With GGA-PBEsol, we obtain for the (10-17) rhombohedral ZrHfN2 surface (space group R-3m) an E_surf of 2.25 J/m².
With r²SCAN, we obtain for the (001) orthorhombic CrVNb surface (space group Imma) an E_surf of 3.03 J/m².
With r2SCAN+rVV10, we obtain for the (310) tetragonal La5As4Br surface (space group I4/m) an E_surf of 0.78 J/m².
With r²SCAN, we obtain for the (102) monoclinic Ti3O5 surface (space group C2/m) an E_surf of 0.93 J/m².
With r2SCAN+rVV10, we obtain for the (101) triclinic Cs2PSe5 surface (space group P-1) an E_surf of 0.19 J/m².
With r²SCAN, we obtain for the (100) surface of YVFe11 (space group Imm2) an E_surf of 2.21 J/m².
With r²SCAN, we obtain for the (13-3) monoclinic Al2GaP3 surface (space group Cc) an E_surf of 1.00 J/m².
With r2SCAN+U, we obtain for the (112) orthorhombic NiSeO4 surface (space group Cmcm) an E_surf of 0.61 J/m².